Formula, Case, Theory, Remark, Result
reaction 6 Al(C2H5)3(g) + 1/2 [ScCl3]2(g) → Al3Sc(s) + 3 Al(C2H5)2Cl(g) + 12 C2H4(g) + 6 H2(g), -, rev-vdW-DF2, "this method missed its lab check, putting depositions too far uphill", Gibbs free energy of reaction at 200 °C and 1 bar partial pressure of each gas -0.01 eV
the reaction RuH2(PF3)4(g) + 4 O3(g) → Ru(s) + 4 POF3(g) + H2(g) + 4 O2(g), -, optB88-vdW//rev-vdW-DF2, "this method missed its lab check, putting depositions too far uphill", Gibbs free energy of reaction at 200 °C and 1 bar partial pressure of each gas -16.95 eV; Gibbs free energy of reaction at 300 °C and 1 bar partial pressure of each gas -17.47 eV; Gibbs free energy of reaction at 400 °C and 1 bar partial pressure of each gas -17.98 eV
reaction 13/2 [Al(N(CH3)2)3]2(g) + 12 Ti(CH3)Cl3(g) → Ti3Al(s) + 12 Al(N(CH3)2)2(CH3)(g) + 9 TiCl4(g) + 15/2 HN(CH3)2(g) + 15/2 CH3NCH2(g), -, optB88-vdW//rev-vdW-DF2, "this method missed its lab check, putting depositions too far uphill", Gibbs free energy of reaction at 400 °C and 1 bar partial pressure of each gas 2.75 eV
reaction Co(Me-amd)2(g) + SiHCl3(g) → CoSi(s) + 2 CH3NCNCH3(g) + C2H4(g) + 3 HCl(g), "Me-amd: N,N'-dimethylacetamidinate", optB88-vdW//rev-vdW-DF2, "this method missed its lab check, putting depositions too far uphill", Gibbs free energy of reaction at 300 °C and 1 bar partial pressure of each gas 0.03 eV
reaction 4 Al(C2H5)3(g) + TiCl4(g) → Ti(s) + 4 Al(C2H5)2Cl(g) + 4 C2H4(g) + 2 H2(g), -, rev-vdW-DF2, "this method missed its lab check, putting depositions too far uphill", Gibbs free energy of reaction at 200 °C and 1 bar partial pressure of each gas -0.19 eV; Gibbs free energy of reaction at 300 °C and 1 bar partial pressure of each gas -0.85 eV; Gibbs free energy of reaction at 400 °C and 1 bar partial pressure of each gas -1.50 eV